Calculated properties

According to r2SCAN+rVV10, the reaction Fe(CO)5 → Fe(CO)4* + CO (neutral ligand's displacement) on α-cristobalite SiO2(101) with 4.9 single silanols per nm² (1.63 nm² cell) has a R(Fe-O) in the transition-state geometry, new bond of 2.38 Å, a R(Fe-C) in the transition-state geometry, bond broken of 2.40 Å and a lower bound on the size of the imaginary frequency along the reaction coordinate at the TS of 189 cm-1.